First-principles data

YRuBN [P4/nmm, no. 129] was studied in DFT-r2SCAN, where its imaginary dielectric function ε2 (interband only) at 0.5 eV equals 47, its imaginary dielectric function ε2 (interband only) at 0.75 eV equals 30, its imaginary dielectric function ε2 (interband only) at 1 eV equals 17, its imaginary dielectric function ε2 (interband only) at 1.25 eV equals 15, its imaginary dielectric function ε2 (interband only) at 1.5 eV equals 15 and its imaginary dielectric function ε2 (interband only) at 2 eV equals 8.8.